Calculated properties

Compound, Space group, Functional, Remark, Net moment [μB/atom]
CaSi6, "Cmcm, no. 63", r2SCAN, -, 0.00
potassium hexafluoronickelate(IV) (K2NiF6), "Fm-3m, no. 225", PBE, -, 0.00
osmium triiodide (OsI3), "Pmmn, no. 59", r2SCAN+rVV10, -, 0.00
GdKTe2, "R-3m, no. 166", r2SCAN, -, 0.00
KAl2B2O6F, "R32, no. 155", HSE06, -, 0.00
LaCuPb, P63/mmc, r2SCAN, -, 0.00
SrTlCsTe3, "Cmcm, no. 63", PBE, -, 0.00
vacancy-ordered double perovskite cesium zirconium bromide, -, r2SCAN, -, 0.00
BeCa2N2, "Ibam, no. 72", HSEsol, -, 0.00
Co2BiTe, P-6m2, r2SCAN, -, 0.69
Na2SrSiO4, P213, r2SCAN, -, 0.00
Ru3Cr, "P63/mmc, no. 194", r2SCAN, -, 0.20
Tl3BrF2, "Cmcm, no. 63", HSEsol, -, 0.00
TbDy2O3Cl3, Cmme, PBE, 4f moments left out, 0.00
Mg2SbN3, "P42/mnm, no. 136", r2SCANh, -, 0.00
HgMgTe2, "Pmc21, no. 26", r2SCAN+rVV10, -, 0.00
Cu4KTe3S, "R-3m, no. 166", r2SCAN, -, 0.00
calcium iodide (CaI2), "P-3m1, no. 164", vdW-DF-cx, -, 0.00
TiTmSbO6, "P312, no. 149", r2SCAN, 4f moments left out, 0.00
ZrYGe, "I4/mmm, no. 139", r2SCAN, -, 0.25
Be4Os5V7, "P2, no. 3", r2SCAN, -, 0.00
Sn2Tl2Se3, "C2/c, no. 15", r2SCAN+rVV10, -, 0.00
HgSc2Se4, P2/m, r2SCAN+rVV10, -, 0.00
CaBaLi, "P63/mmc, no. 194", r2SCAN, -, 0.24